DFT results

crystal, space group, theory, remark, formation energy [eV per atom]
ScNbP2Br2, Pm, PET-OMAD-S+D3(BJ) (machine-learned potential), -, -0.91
PdSn, Pm-3m, PET-OMat-S (machine-learned potential), -, -0.36
Ni3AgN, Pm-3m, LDA, doubtful: it includes the strain energy of another functional's geometry, -0.16
BiSbTe2, P3m1, PBE, doubtful: it includes the strain energy of another functional's geometry, -0.15